formula	case	method	mean Al-O bond length between added atoms and the substrate [Å]
Al-terminated θ-CuAl2(001) with 8.3 O atoms per nm², deposited at random and annealed	2-sample average, 144 Å² lateral cell	r2SCAN meta-GGA	1.81